Calculated properties

Q: What does DFT-r2SCAN give for a Zn atom (bonded to 4 O; 2.91 Å from the defect) at interstitial H (charge -1; as H on metal; nearest metals Ga at 1.7 Å, Zn at 1.8 Å, Ga at 2.9 Å, Zn at 2.9 Å and Ga at 3.2 Å) in amorphous InGaZnO4 (remark: not checked against measurements; a learned potential made the glass; usually not the lowest form at this charge; without the cell's charged background, about 0.2 eV higher per unit of positive charge; with the core hole its sign may differ)?
A: The initial-state chemical shift of the Zn 1s binding energy from its mean in the defect-free film is -0.11 eV and the Zn 1s binding energy shift without final-state effects, relative to the same atom in the absence of the defect is -0.03 eV.